Calculations on hexagonal CoMnAs (20$\bar{2}$1) (No. 189) with r²SCAN yield a work function of 4.28 eV. With r²SCAN, we obtain for tetragonal OsMn$_2$Tc (311) (No. 123) a work function of 4.22 eV. With r²SCAN, we obtain for tetragonal copper manganese arsenide (110) (No. 129) a work function of 4.16 eV. Calculations on the (10-10) surface of Th2MnAl3 (P63/mmc) with r²SCAN yield a work function of 3.21 eV. With r²SCAN, we obtain for the (010) surface of NiRuCuZn3 (Amm2) (no spin) a work function of 4.55 eV. Calculations on monoclinic Bi$_2$InCdRb (201) (No. 11) with r2SCAN+rVV10 yield a work function of 3.62 eV. Calculations on orthorhombic Nb$_3$C$_2$ (010) (No. 70) with r²SCAN yield a work function of 3.82 eV. With r²SCAN, we obtain for the (710) surface of Ni2Pd3 (I4/mmm) a work function of 4.71 eV. With r2SCAN+rVV10, we obtain for tetragonal Mn$_2$Cr$_3$ (100) (No. 139) a work function of 3.93 eV. With r²SCAN, we obtain for tetragonal CrNb$_4$C$_4$ (130) (No. 87) a work function of 3.78 eV. With r²SCAN, we obtain for the (0001) surface of Cu3Co3Se8 (R-3m) (no spin) a work function of 5.18 eV. With r2SCAN+rVV10, we obtain for orthorhombic germanium telluride (061) (No. 63) a work function of 4.85 eV. In the lab, GeTe (R3m) shows a work function of 4.8 eV (2e+20 carriers per cm³, p-type, from Al-Al2O3-GeTe junction, tunnelling). Calculations on the (011) surface of Zr6O2N (Pnnm) with r²SCAN yield a work function of 3.01 eV. With r²SCAN, we obtain for rhombohedral AlGaPd (10$\bar{1}$1) (No. 166) a work function of 4.18 eV. Calculations on orthorhombic Cu$_8$O$_{11}$ (100) (No. 43) with r²SCAN yield a work function of 6.59 eV. Calculations on tetragonal OsTa$_2$Si (110) (No. 86) with r²SCAN yield a work function of 4.16 eV.